Calculated properties

Fe$_2$Co$_4$AlGaC$_2$ (I4/mmm, #139) by PBEsol+DMFT → largest lasting moment of a d shell in the paramagnet 0.688 μB, largest instantaneous moment of a d shell 1.854 μB, mass enhancement of the quasiparticles 1.899
ScTi$_2$Zn$_6$ (P6/mmm, #191) by PBEsol+DMFT → largest lasting moment of a d shell in the paramagnet 0.521 μB, largest instantaneous moment of a d shell 1.817 μB, mass enhancement of the quasiparticles 1.356
CuAu-I-type PtMn, -0.8% uniaxial strain along [001] by PBEsol+DMFT → largest lasting moment of a d shell in the paramagnet 3.935 μB, largest instantaneous moment of a d shell 4.040 μB
MnPd7 (Fm-3m) by PBEsol+DMFT (remark: not the ground state) → largest lasting moment of a d shell in the paramagnet 4.224 μB, largest instantaneous moment of a d shell 4.289 μB